DFT results

r²SCAN+U gives tetragonal Be2CrO3 [P42/mmc, tetragonal] a cell volume per atom of 8.3 A^3/atom. r²SCAN+U gives trigonal LiYMo3O8 [P3m1, trigonal] a net magnetic moment μ of 0.00 μ_B/atom.